| formula | space group | case | expt. | functional | result |
|---|---|---|---|---|---|
| Si₂GeN₄ | P2₁/m | - | - | DFT (PBE) | unit-cell parameter a 7.813 Å; lattice constant b 2.994 Å; lattice parameter c 7.850 Å; theoretical density 3.846 g/cm3; mean nearest-neighbor separation 1.763 Å; lattice angle β of the conventional cell 119.7 degrees |
| In6PAs5 | Cm | - | - | DFT (r2SCAN) | unit-cell parameter a 18.69 Å; lattice constant b 4.299 Å; lattice parameter c 8.599 Å |
| Fe₃Ir₄In | Pmmm | - | - | DFT (PBEsol) | unit-cell parameter a 3.048 Å; lattice constant b 4.299 Å; lattice parameter c 8.584 Å; theoretical density 15.52 g/cm3; mean nearest-neighbor separation 2.576 Å; Ir–neighbour distance averaged over the 8 closest atoms 2.634 Å |
| c-BP | - | - | a = 4.538 Å | DFT (PBE) | unit-cell parameter a 4.548 Å |
| AgO | P42/mmc | - | - | DFT (PBE) | unit-cell parameter a 3.295 Å; lattice parameter c 5.557 Å |
| K3Ta2NbO9 | P4/mmm | - | - | DFT (PBEsol) | unit-cell parameter a 3.986 Å; lattice parameter c 11.96 Å |
| CoNiAl2 | P21 | - | - | DFT (PBEsol) | unit-cell parameter a 4.563 Å; lattice constant b 4.558 Å; lattice parameter c 4.569 Å; theoretical density 5.996 g/cm3; mean nearest-neighbor separation 2.380 Å; lattice angle β of the conventional cell 90.21 degrees |
| NiAs-type ScTe | P63/mmc | S substituting for Te, under +1% of biaxial strain in the (0001) plane, 5.56% S | - | DFT (PBEsol) | unit-cell parameter a 4.083 Å; lattice parameter c 6.784 Å; average bond length at the dopant site (6 nearest neighbors) 2.659 Å; volume change per atom -1.115 % |
| TiMoS₂Te₂ | P6̄m2 | Br_S center, 1 out of 8 | - | rev-vdW-DF2 | unit-cell parameter a 3.361 Å; lattice parameter c 13.52 Å; average bond length at the dopant site (3 nearest neighbors) 2.661 Å; volume change per atom 2.475 % |
| WMoSeTe₃ | P3m1 | Bi_Se center, 1 out of 4 | - | rev-vdW-DF2 | unit-cell parameter a 3.505 Å; lattice parameter c 13.76 Å; average bond length at the dopant site (3 nearest neighbors) 2.827 Å; volume change per atom 1.268 % |
| Mg | Im3̄m | - | Mg (P63/mmc): density 1.74 g/cm³ (cast) | DFT (PBEsol) | unit-cell parameter a 3.555 Å; theoretical density 1.797 g/cm3; mean nearest-neighbor separation 3.078 Å; Mg–neighbour distance averaged over the 8 closest atoms 3.078 Å |
| epsilon-Fe2N-type W₂C | - | N_C center (site 1 of 2), 1 out of 9 | - | DFT (PBE) | unit-cell parameter a 5.244 Å; lattice parameter c 4.776 Å; average bond length at the dopant site (6 nearest neighbors) 2.107 Å; volume change per atom -0.181 % |